compound, system, theory, remark, result
vacancy on the Ga site near the interface of SiO2 on both polar surfaces of GaN, "3.9 Å deep in GaN from interface 2, the N-polar (000-1) face of GaN in contact with SiO2, 4-fold N coordinated", HSE, one site in one model; not converged with the cell's size; an unsure charge correction; this method missed its lab check, "-2/-3 CTL relative to the GaN VBM 2.07 eV; EC − Et (-2/-3, GaN) 1.14 eV; E(-2/-3) − EV, with EV of amorphous SiO2 3.14 eV; E_CBM(a-SiO2) − ε(-2/-3) 4.33 eV"
"silicon dangling bond back-bonded to three N atoms with an S atom added, near the interface of Si3N4 on the polar faces of GaN", "interface 2, GaN (000-1) (N face)/amorphous Si3N4, d = 1.0 Å into the Si3N4", HISS, one site in one model; a lower structure may be missing; the passivant also bonds to other atoms; its rebonding leaves an atom further out short of a bond; involves a charge at which the stack's own anions bond to each other; the same calculation in HSE06 missed its lab check, +1/-1 CTL relative to the GaN VBM 2.55 eV
V_O–F pair near the Al2O3/GaN(0001) heterointerface, "interface 1, GaN (0001) (Ga face)/amorphous Al2O3, d = 1.1 Å into the Al2O3", r²SCAN, one site in one model; one charge is only metastable; includes a wider rearrangement of the stack; its depth differs with its charge; the same calculation in HSE06 missed its lab check, +1/-1 CTL relative to the GaN VBM 2.67 eV
an O vacancy with added N near the interface of Al2SiO5 on GaN(0001), "0.8 Å into the amorphous Al2SiO5 from interface 1, the Ga face, (0001), of GaN against Al2SiO5", HSE, one site in one model; one charge is only metastable; the glass itself may hold the carrier; this method missed its lab check, +3/+2 CTL relative to the GaN VBM -0.22 eV